Simulation summary

With HISS, we obtain for the (11-20) facet of SrTa₂O₆ (strontium metatantalate) in P-31m (5.3 Å slab) an electron affinity of 1.66 eV.